Simulation summary

When hexagonal TaB2(10-12) on tetragonal SrTiN2(001) is calculated with r2SCAN+rVV10, the shortest distance across is 1.54 Å and the interface dipole is 2.61 eV.
We ran r²SCAN on amorphous HfO2 covered by Mo3Ca (remark: a learned potential made the glass; this method failed a lab check: effective work function on HfO₂) and found that its effective work function is 3.251 eV.
When Zr2Co/4H-SiC(0001) is calculated with r²SCAN, the interface energy is 0.52 J/m².
When trigonal BaZnO2(01-12) on cubic CuI(110) is calculated with r2SCAN+rVV10, the work of separation is 0.84 J/m², the shortest distance across is 1.87 Å and the interface dipole is -0.74 eV.
We ran r2SCAN+rVV10 on tetragonal Ba2ZrO4(001) on cubic GaAs(110) and found that its work of separation is 0.56 J/m², its shortest distance across is 1.85 Å and its interface dipole is -2.51 eV.
When orthorhombic Pd3B(010) on monoclinic Te2O5(001) is calculated with r2SCAN+rVV10 (remark: this method failed a lab check: work of separation), the work of separation is 1.02 J/m².
We ran r2SCAN+rVV10 with HSE06 band edges on rhombohedral PtCoO2(0001)/orthorhombic InGaN2(010) [wurtzite (10-10)] (remark: this method failed a lab check: a barrier's change between two metals on one substrate) and found that its electron barrier is 0.62 eV and its hole barrier is 0.98 eV.
We ran r2SCAN with HSE06 band edges on Rh3Te2/InP(001) (remark: this method failed its lab check) and found that its electron barrier is 0.53 eV and its hole barrier is 0.80 eV.